Computed values

1. gaseous RuF(CO)3, name: tricarbonylfluororuthenium: CCSD(T)//ωB97X-D3(BJ) (remark: not checked against measurements) vertical ionization potential 9.26 eV, adiabatic ionisation energy 8.08 eV, VEA 2.46 eV, electron affinity (adiabatic) 2.80 eV, anion VDE 3.63 eV
2. gaseous BaO, name: barium monoxide: r2SCAN-D4//ωB97X-D3(BJ) (remark: not checked against measurements) vertical ionization potential 6.81 eV, adiabatic ionisation energy 6.64 eV, VEA 0.35 eV, electron affinity (adiabatic) 0.40 eV, anion VDE 0.40 eV
3. gaseous ZnH(NiPr2), name: (diisopropylamido)hydridozinc: B2GP-PLYP-D3(BJ)//ωB97X-D3(BJ) (remark: not checked against measurements) vertical ionization potential 7.45 eV, adiabatic ionisation energy 7.21 eV
4. gaseous GeCl2(NH2)2, name: diaminodichlorogermane: B2GP-PLYP-D3(BJ)//ωB97X-D3(BJ) (remark: not checked against measurements) vertical ionization potential 10.37 eV, adiabatic ionisation energy 9.44 eV, electron affinity (adiabatic) 0.87 eV, anion VDE 2.73 eV
5. gaseous InFBr2, name: dibromofluoroindium: PBE0-D3(BJ)//ωB97X-D3(BJ) (remark: not checked against measurements) vertical ionization potential 10.83 eV, adiabatic ionisation energy 10.46 eV, VEA 1.33 eV, electron affinity (adiabatic) 2.44 eV, anion VDE 3.38 eV
6. gaseous CF3CH=CHF, name: (E)-1,3,3,3-tetrafluoropropene: B2GP-PLYP-D3(BJ)//ωB97X-D3(BJ) vertical ionization potential 11.23 eV, adiabatic ionisation energy 10.77 eV
7. gaseous AlMe2(OiPr), name: isopropoxodimethylaluminium (DMAI): ωB97M-V//ωB97X-D3(BJ) (remark: not checked against measurements) vertical ionization potential 9.70 eV, adiabatic ionisation energy 8.96 eV
8. gaseous OsMe3, name: trimethylosmium: ωB97M-V//ωB97X-D3(BJ) (remark: not checked against measurements) vertical ionization potential 7.25 eV, adiabatic ionisation energy 7.15 eV, VEA 0.63 eV, electron affinity (adiabatic) 0.72 eV, anion VDE 0.69 eV
9. gaseous ZnMe2(PH3), name: dimethyl(phosphine)zinc: ωB97M-V//ωB97X-D3(BJ) (remark: not checked against measurements) vertical ionization potential 9.05 eV, adiabatic ionisation energy 8.04 eV
10. gaseous ScCl3(OH2), name: aquatrichloroscandium: CCSD(T)//ωB97X-D3(BJ) (remark: not checked against measurements) vertical ionization potential 11.22 eV, adiabatic ionisation energy 10.32 eV, VEA 0.51 eV, electron affinity (adiabatic) 0.81 eV, anion VDE 1.67 eV
11. gaseous FeF2, name: iron difluoride: PBE0-D3(BJ)//ωB97X-D3(BJ) (remark: not checked against measurements) vertical ionization potential 10.93 eV, adiabatic ionisation energy 10.76 eV, VEA 1.32 eV, electron affinity (adiabatic) 1.34 eV, anion VDE 1.45 eV
12. gaseous BH2(SiMe3), name: (trimethylsilyl)borane: PBE0-D3(BJ)//ωB97X-D3(BJ) (remark: not checked against measurements) vertical ionization potential 9.49 eV, adiabatic IP (cation undergoes rearrangement) 8.00 eV, VEA 0.48 eV, electron affinity (adiabatic) 0.76 eV, anion VDE 0.89 eV
13. gaseous MoF2, name: molybdenum difluoride: ωB97M-V//ωB97X-D3(BJ) (remark: not checked against measurements) vertical ionization potential 8.83 eV, adiabatic ionisation energy 8.67 eV, VEA 1.06 eV
14. gaseous PO2Cl, name: chlorodioxophosphorus: r2SCAN-D4//ωB97X-D3(BJ) (remark: not checked against measurements) vertical ionization potential 11.87 eV, adiabatic ionisation energy 11.77 eV, VEA 0.65 eV, electron affinity (adiabatic) 2.25 eV, anion VDE 3.44 eV
15. gaseous CoFCl2, name: dichlorofluorocobalt: ωB97M-V//ωB97X-D3(BJ) (remark: not checked against measurements) vertical ionization potential 11.79 eV, adiabatic IP (cation undergoes rearrangement) 10.70 eV, VEA 4.00 eV, electron affinity (adiabatic) 4.42 eV
16. gaseous YMe2, name: dimethylyttrium: PBE0-D3(BJ)//ωB97X-D3(BJ) (remark: not checked against measurements) vertical ionization potential 5.81 eV, adiabatic ionisation energy 5.73 eV, VEA 0.76 eV, electron affinity (adiabatic) 0.81 eV, anion VDE 0.80 eV